First-principles data

Calculations on monoclinic ordered Ta0.25Nb0.75PtSi (space group #6) with r2SCAN yield a density of states within about 0.4 eV of the Fermi energy of 0.515 states/eV per atom and a mixing enthalpy with respect to Pnma NbPtSi and Pnma TaPtSi of -1.380 meV/atom.
With r2SCAN, we obtain for the (001) surface of NbRu6Al5 (space group Immm) (19.1 Å film) a surface energy per unit area of 2.4 J/m².
With PBEsol, we obtain for neutral antisite Nb on the Rh sublattice (Nb_Rh) in cubic NbRhCu4 (space group #216) (24-atom host supercell, chemical potentials taken from the elemental phases) an E_form of 1.4 eV.
Calculations on rhombohedral VHf2TaC4 (space group #166) with PET-OMAD-S (machine-learned potential) (remark: without LO-TO splitting) yield a highest Γ-point phonon frequency of 709 cm-1.
Calculations on a (001)-oriented orthorhombic Ru5Ir6Co surface (space group #71) (17.0 Å slab) with r2SCAN+rVV10 yield a vacuum work function of 5.3 eV.
With r2SCAN, we obtain for tetragonal TaCo4Al3 (space group #139) a cell length a of 4.105 Å and a cell parameter along the c axis of 11.58 Å.
Calculations on neutral antisite Ti on the Mg sublattice (Ti_Mg) in tetragonal Mg2TiSn (space group #123) (32-atom host supercell, chemical potentials taken from the elemental phases) with HSE06 (remark: doubtful: it includes the strain energy of another functional's geometry) yield an E_form of -0.2 eV.
With HSE06, we obtain for a (100)-oriented tetragonal Ti3Bi surface (space group #140) (10.7 Å slab) a vacuum work function of 3.9 eV.
Calculations on the (11-20) surface of YbZn2As2 (space group P-3m1) (6.2 Å film) with r2SCAN+SOC (remark: doubtful) yield a vacuum work function of 3.6 eV.
Calculations on monoclinic ordered InGa0.5Al0.5Se3 (space group #15) with HLE16 yield a directional harmonic mean hole mass ⟨1/m_h*⟩⁻¹ of 1.977 m_0.
With HSE06, we obtain for a (010)-oriented orthorhombic ordered Cd0.5Zn0.5O surface (space group #36) (12.6 Å slab) an electron affinity of 4.8 eV.
With LDA, we obtain for a neutral Mn vacancy in MnF2 (space group Pbcn) (24-atom cell) a total magnetization of the cell of 3 Bohr magnetons and a largest single-site spin moment (m_max) of 4.801 Bohr magnetons.